ScMo2O6 (P-1) / r²SCAN+U+rVV10 / heat of formation: -2.5 eV/atom
ordered Hg0.4Cd0.6Te0.2Se0.8 (Imm2) / QSGW / computed energy band gap: 1.0 eV
Sc8C3N (R-3m), gallium interstitial / DFT-r2SCAN / Ga binding energy (one added atom): -0.88 eV / ΔV_rel(Ga_i): 21.8 Å³ / change in total magnetic moment of the cell on adding one Ga atom: 0.00 μB
stannite Cu2ZnSiTe4 (I-42m) / r²SCAN+rVV10 / density: 5.79 g/cc / ΔE vs. competing phases: 11 meV/atom / E_coh per atom: 3.29 eV/atom [experiment: density = 5.77 g/cm³ (stannite, 300 K, X-ray)]